Calculated properties

[HSE06 hybrid DFT] CoGe3La in I4mm, tin-on-germanium substitution (Sn_Ge) (5-fold site), substituted fraction x = 1/15: ΔE_sub = 0.57 eV